First-principles data

Calculations on CSe$_2$ (P4$_2$/mnm) (under 4 GPa) with HLE17 yield a m$_e$* of 0.92 m_e.

With HSE06, we obtain for fluorite CaF$_2$ ((110)-plane biaxial strain: -3%) a m$_e$* of 0.55 m_e.

With PBEsol, we obtain for HfSeBr2 (R3m) (remark: doubtful: it relaxed to a cell whose proportions differ from the given one's by over 8%) a m$_e$* of 1.50 m_e.

With PBEsol, we obtain for orthorhombic MgSiN$_2$ (Pna2$_1$) (under 4 GPa) a m$_e$* of 0.36 m_e.

With PBEsol, we obtain for BeP$_2$ (P2$_1$/c) (under 5 GPa) (remark: doubtful) a m$_e$* of 0.42 m_e.

Calculations on C$_2$H$_{18}$ZnN$_2$O$_{12}$S$_2$ (P$\bar{1}$) (under 1 GPa) with r²SCAN+D3(BJ) yield a m$_e$* of 0.79 m_e.

With r²SCAN+rVV10, we obtain for HgS (Pnma) a m$_e$* of 0.34 m_e. Experimentally, HgS (zinc blende, F-43m) has an electron mass of 0.05 m_e.

With r²SCAN, we obtain for Ca$_4$SnSiO$_8$ (Cmmm) a m$_e$* of 0.43 m_e.

With rev-vdW-DF2, we obtain for γ-GaSe (+1.5% strain along the [11$\bar{2}$0] axis, no transverse cell relaxation) a m$_e$* of 0.09 m_e. When unstrained GaSe (hexagonal, P63/mmc) is measured, the electron mass is 0.5 m_e (in the basal plane).

Calculations on Ca$_3$Ga$_3$Si$_2$SbO$_{14}$ (P321) with r²SCAN yield a m$_e$* of 0.46 m_e.

With PBEsol, we obtain for In$_2$BAl$_2$P$_5$ (I$\bar{4}$m2) a m$_e$* of 0.31 m_e.

Calculations on Li$_2$SnGeS$_4$ (Cm) ((100)-plane biaxial strain: -1.5%) with r²SCAN (remark: doubtful) yield a m$_e$* of 0.53 m_e.

Calculations on MgGeO2 (I4mm) with LDA (VWN) yield a m$_e$* of 0.73 m_e.

Calculations on SbS2 (C2/m) with MGGAC yield a m$_e$* of 0.40 m_e.

Calculations on HgI (I4/mmm) (under 0.5 GPa) with r²SCAN+D3(BJ) yield a m$_e$* of 0.20 m_e.

With HSE06, we obtain for BeAs$_2$ (C2/c) (under 12 GPa) (remark: doubtful) a m$_e$* of 0.35 m_e.

With optPBE-vdW, we obtain for LaOsSbO$_6$ (P312) a m$_e$* of 1.27 m_e.

Calculations on TiCl$_2$ (Fmm2) with r²SCAN+D3(BJ) (remark: doubtful) yield a m$_e$* of 1.15 m_e.

With r²SCAN, we obtain for Mg$_3$CrO$_6$ (R3) (remark: doubtful) a m$_e$* of 3.00 m_e.

Calculations on SrInAlF$_6$ (P312) with PBEsol yield a m$_e$* of 0.89 m_e.

With r²SCAN, we obtain for Cs$_2$Rb$_2$Mg$_4$Sb$_3$As (I4mm) (in the unit cell of Cs$_2$K$_2$Mg$_4$Sb$_3$As) a m$_e$* of 0.32 m_e.

With PBEsol, we obtain for BaPbSn2O6 (Amm2) (-1% biaxial strain in the (001) plane) a m$_e$* of 0.26 m_e.

Calculations on Hg$_2$Cd$_3$Te$_5$ (R3m) with r²SCAN (remark: doubtful: the gap is so narrow that the bands may be inverted) yield a m$_e$* of 0.03 m_e.

Calculations on Pb$_4$H$_8$N$_2$S$_2$ (C2/c) with r²SCAN+rVV10 (remark: doubtful) yield a m$_e$* of 0.52 m_e.

With rVV10, we obtain for C7H6As2 (P21) a m$_e$* of 1.18 m_e.

Calculations on Nb2Re2S7Te (Pm) with rev-vdW-DF2 yield a m$_e$* of 1.45 m_e.

Calculations on Rb$_4$AuI$_2$Cl (P$\bar{1}$) with PBEsol (remark: doubtful) yield a m$_e$* of 0.81 m_e.

Calculations on Mg3In2P4 (C2/c) (at 6 GPa) with GLLB-SC yield a m$_e$* of 0.48 m_e.

Calculations on C$_3$H$_9$ClSn (P2$_1$/m) with rVV10 yield a m$_e$* of 0.59 m_e.

Calculations on LuAgO2 (P63/mmc) with PBEsol+D3(BJ) yield a m$_e$* of 0.49 m_e.

With PBEsol, we obtain for Sn5Ge3O8 (I4mm) a m$_e$* of 0.25 m_e.

Calculations on Cd$_2$GeS$_4$ (I$\bar{4}$2m) with vdW-DF-cx yield a m$_e$* of 0.22 m_e.